Calculated properties

Compound  System  Method  Remark  Result
bare anatase TiO2(101)  etch step *OH + *OH → *O + H2O(g) (H2O forming from OH and a neighbouring OH; once the site has reacted with 2 HBr), 1.16 nm² cell  r2SCAN+rVV10  charges from the smooth valence density  AIM atomic charge of the reacting H at the TS geometry 0.65 e
GaAs(110) fully covered by OH on the top Ga sites and H on the top As sites, one per site  reaction O-H* + AlMe3 → O-AlMe2* + CH4 (first ligand exchange), 1.35 nm² simulation cell  r2SCAN+rVV10  -  q_B(reacting H, TS) 0.47 e; q_B(reacting Al, TS) 2.43 e; q_B(reacting C, TS) -0.59 e
β-phase Si3N4(0001) at coverages of 6.0 NH2 nm⁻² and 6.0 NH nm⁻²  reaction N-H* + Sn(tBu)(NMe2)3 → N-Sn(tBu)(NMe2)2* + HNMe2 (first ligand exchange), computational cell spanning 1.50 nm^2  r2SCAN+rVV10  charges from the smooth valence density  net charge on the reacting H atom from Bader analysis of the transition state 0.50 e; net charge on the reacting Sn atom from Bader analysis of the transition state 1.91 e